Calculated properties

monoclinic LiSc2TaO6 (#14); DFT (PBEsol); lowest optical phonon at the zone centre (negative if imaginary) 37.79 cm⁻¹; mean electronic relative permittivity 4.815; long-wavelength refractive index (mean over directions) 2.194
orthorhombic Sr2Ga2Al (#71); hybrid DFT (HSE06); lowest optical phonon at the zone centre (negative if imaginary) 73.43 cm⁻¹
orthorhombic ScNi4Ga (#65); MACE-MPA-0 (machine-learned potential); lowest optical phonon at the zone centre (negative if imaginary) 65.84 cm⁻¹
tetragonal Hf2Al (#140), on the lattice of Hf2Si; hybrid DFT (HSE06); lowest optical phonon at the zone centre (negative if imaginary) 93.85 cm⁻¹